First-principles data

Within DFT-r2SCAN, YS2 in P21/c (at 600 K) is found to have a κ_lat (a axis) of 1.4 W m-1 K-1, a κL along b of 1.6 W m-1 K-1 and a LTC along the c-axis of 1.5 W m-1 K-1. orthorhombic CsPd₂F₅ in Imma was studied in DFT-r2SCAN, where its root-mean-square displacement of fluorine atoms along a at 298 K equals 0.158 Å, its rms displacement u_rms of F along [010] at T = 298 K equals 0.139 Å and its rms displacement of F along c at 298 K equals 0.154 Å.